Ni2Si (space group Pnma), 0.2 at.% excess Ni by RPBE + transition-state theory with r2SCAN vibrations (remark: the same calculation in r2SCAN missed its lab check on diffusion in compounds; a lower path may exist) → Arrhenius activation energy at 300 °C of the net-transport (not tracer) diffusivity of Ni (along b) 1.76 eV, log10 of the net-transport (not tracer) diffusivity of Ni in cm²/s at 100 °C (along b) -24.9, log10 of the net-transport (not tracer) diffusivity of Ni in cm²/s at 300 °C (along b) -17.9, log10 of the net-transport (not tracer) diffusivity of Ni in cm²/s at 400 °C (along b) -15.6
intermetallic Al3Ni (space group No. 62), stoichiometric compound by PBEsol + transition-state theory with r2SCAN vibrations (remark: the same calculation in r2SCAN missed its lab check on diffusion in compounds; leaves out a mechanism that could be faster; a lower path may exist) → Arrhenius activation energy at 300 °C of the net-transport (not tracer) diffusivity of Ni (along b) 1.94 eV, log10 of the net-transport (not tracer) diffusivity of Ni in cm²/s at 100 °C (along b) -27.6, log10 of the net-transport (not tracer) diffusivity of Ni in cm²/s at 300 °C (along b) -18.5, log10 of the net-transport (not tracer) diffusivity of Ni in cm²/s at 400 °C (along b) -15.9
nickel silicide NiSi2 (space group No. 225), off-stoichiometric, +0.2 at.% Si by RPBE + transition-state theory with r2SCAN vibrations (remark: the same calculation in r2SCAN missed its lab check on diffusion in compounds; which defect holds an off-stoichiometry is unsure; leaves out a mechanism that could be faster) → Arrhenius activation energy at 300 °C of the net-transport (not tracer) diffusivity of Ni 1.95 eV, log10 of the net-transport (not tracer) diffusivity of Ni in cm²/s at 100 °C -28.5, log10 of the net-transport (not tracer) diffusivity of Ni in cm²/s at 300 °C -19.2, log10 of the net-transport (not tracer) diffusivity of Ni in cm²/s at 400 °C -16.7
Ni3Si (space group Pm-3m), stoichiometric crystal by PBEsol + transition-state theory with r2SCAN vibrations (remark: the same calculation in r2SCAN missed its lab check on diffusion in compounds) → Arrhenius activation energy at 300 °C of the net-transport (not tracer) diffusivity of Ni 2.74 eV, log10 of the net-transport (not tracer) diffusivity of Ni in cm²/s at 100 °C -37.6, log10 of the net-transport (not tracer) diffusivity of Ni in cm²/s at 300 °C -24.7, log10 of the net-transport (not tracer) diffusivity of Ni in cm²/s at 400 °C -21.1
intermetallic NiAl (space group No. 221), stoichiometric compound by PBEsol + transition-state theory with r2SCAN vibrations (remark: the same calculation in r2SCAN missed its lab check on diffusion in compounds; a lower path may exist) → Arrhenius activation energy at 300 °C of the net-transport (not tracer) diffusivity of Ni 3.34 eV, log10 of the net-transport (not tracer) diffusivity of Ni in cm²/s at 100 °C -45.2, log10 of the net-transport (not tracer) diffusivity of Ni in cm²/s at 300 °C -29.4, log10 of the net-transport (not tracer) diffusivity of Ni in cm²/s at 400 °C -25.0
intermetallic Ni5Al3 (space group No. 65), stoichiometric, a < b by PBEsol + transition-state theory with r2SCAN vibrations (remark: the same calculation in r2SCAN missed its lab check on diffusion in compounds; a lower path may exist) → Arrhenius activation energy at 300 °C of the net-transport (not tracer) diffusivity of Ni (along c) 2.95 eV, log10 of the net-transport (not tracer) diffusivity of Ni in cm²/s at 100 °C (along c) -40.8, log10 of the net-transport (not tracer) diffusivity of Ni in cm²/s at 300 °C (along c) -26.9, log10 of the net-transport (not tracer) diffusivity of Ni in cm²/s at 400 °C (along c) -23.1